r²SCAN run on AgCuAuI2Br2 (Aem2) finished: density = 6.055 g/cm³, mean distance to the nearest neighbour = 2.543 Å, lattice constant a = 8.548 Å, lattice constant b = 8.455 Å, lattice constant c = 11.87 Å
r²SCAN+rVV10 run on AgWP2S6 (P2/c) finished: density = 4.557 g/cm³, mean distance to the nearest neighbour = 2.124 Å, lattice constant a = 6.634 Å, lattice constant b = 11.00 Å, lattice constant c = 5.639 Å, β of the conventional cell = 104.8 °
r²SCAN run on Mn6Cd4TeS3Se6 (Pm, #6), AFM stacking of FM (010) layers finished: density = 4.707 g/cm³, mean distance to the nearest neighbour = 2.510 Å
r²SCAN+rVV10 run on SnAl2GeSb2Te8 (Pm, #6) finished: density = 5.908 g/cm³, mean distance to the nearest neighbour = 2.855 Å, lattice constant a = 7.465 Å, lattice constant b = 4.117 Å, lattice constant c = 14.11 Å, β of the conventional cell = 101.9 °